* Si(111) with every top Si atom bearing a single Cl, etch step (*Si)2SiCl2 + H(g) → (*Si)SiHCl2 + *Si• (H• breaking the Si-Si back bond; once the site has reacted with 1 Cl2), surface unit cell of 1.15 nm²: r2SCAN+rVV10 (remark: not checked against measurements; an adsorbed atom starts beneath the surface; includes the strain of a crowded layer; other bonds change too) reaction energy referenced to the separated reactants -2.37 eV